First-principles data

Formula & Symmetry & Functional & Result \\
\hline
tetragonal Al$_{4}$IrSc$_{5}$ & P4/mmm, tetragonal & r²SCAN & DOS at the Fermi level (SOC included) 0.39 per eV per atom; binding energy per atom relative to free atoms (SOC included) 4.68 eV per atom \\
tetragonal CuPPd$_{5}$ & P4/mmm, tetragonal & r²SCAN & average Bader charge of Pd -0.09 e; average Bader charge of Cu 0.30 e; average Bader charge of P 0.13 e \\
K8Pd3H8 & C2/m & r²SCAN & average Bader charge of K 0.76 e; average Bader charge of Pd -0.61 e; average Bader charge of H -0.53 e \\
triclinic CrN$_{3}$Sr$_{2}$ & P$\bar{1}$, triclinic & r²SCAN & bulk modulus K 97 GPa \\
monoclinic AsLa$_{3}$N & C2/m, monoclinic & r²SCAN+rVV10 & La 5d orbital occupancy per atom 1.9; La 5d-band center vs. E$_{F}$ (occupied states) -2.26 eV; La 4f orbital occupancy per atom 0.2; La 4f-band center vs. E$_{F}$ (occupied states) -2.17 eV; As 4s orbital occupancy per atom 1.5; As 4s-band center vs. E$_{F}$ (occupied states) -10.60 eV \\
cubic PdY & Pm$\bar{3}$m, cubic & r²SCAN & colour parameter L* 76; CIELAB a* 5; b* (CIELAB color) 17; C* 18 \\
tetragonal CaGe$_{6}$Ni$_{4}$ & I$\bar{4}$2m, tetragonal & r²SCAN & Re(ε) at 633 nm 4.6; imaginary relative permittivity (2nk) at 633 nm 24 \\
monoclinic AmGeKS$_{4}$ & P2$_{1}$, monoclinic & r²SCAN+rVV10 shifted to the HSE06 gap & calculated absorption edge offset above E$_{g}$ 0.07 eV; photon energy at which the direct absorption coefficient reaches 10 μm⁻¹ 2.38 eV; absorption coefficient at 589 nm from direct transitions 1.7 per μm; maximum theoretical PV efficiency for a 0.5-micrometer-thick absorber (direct absorption only) 19.5 % \\